Simulation summary

crystal & symmetry & system & lab value & theory & remark & result \\
\hline
AlZr4AsN2 & P-6m2 & - & - & PET-MAD-S 1.6 (machine-learned potential) & without LO-TO splitting & top optical phonon 481 cm⁻¹ \\
SbNTe & P21/c & - & - & HLE17 & - & mean electron mass 0.82 electron masses \\
In5P2AsBi2 & R3m & - & - & r2SCAN meta-GGA & - & density 6.037 g/cm³; mean distance to the nearest neighbour 2.673 Å; lattice constant a 4.431 Å; lattice constant c 54.78 Å; mean distance from the Bi site to its 4 nearest neighbours 2.848 Å \\
BaK2S2 & I4/mmm & - & - & r2SCAN meta-GGA & - & computed smallest direct gap 2.668 eV \\
CrW2Ta & Imm2 & - & - & optPBE-vdW & - & computed band gap 0.00 eV \\
Ta2NaKO6 & Fm-3m & -3% biaxial strain parallel to (001) & - & DFT (PBEsol) & - & computed smallest direct gap 2.230 eV \\
CdBe2Zn2Se5 & R3m & - & - & r2SCAN meta-GGA & without LO-TO splitting & top optical phonon 546 cm⁻¹ \\
AlZn7 & P-6m2 & - & - & MS0 & - & density of states within about 0.2 eV of the Fermi level 0.251 states/eV per atom \\
Ba2PI & P-3m1 & - & - & HSE03 & - & computed band gap 1.89 eV \\
orthorhombic LaGaO3 & Pnma & -1.5% biaxial strain in the (001) plane & unstrained LaGaO3 (orthorhombic perovskite, Pnma): band gap 4.4 eV & HSE06 hybrid DFT & - & computed smallest direct gap 5.428 eV \\
Cu2Ca2PAs & P-6m2 & +1.6% uniaxial strain parallel to [1-100] & - & r2SCAN meta-GGA & - & lattice constant a 4.133 Å; lattice constant c 7.885 Å; density 4.503 g/cm³; mean distance to the nearest neighbour 2.597 Å; shortest distance from P to its first shell of neighbours 2.365 Å; longest distance from P to its first shell of neighbours 2.393 Å \\
IrNbTaTi & F-43m & -0.5% biaxial strain parallel to (001) & - & HSE06 hybrid DFT & - & volume 15.9 Å³ per atom \\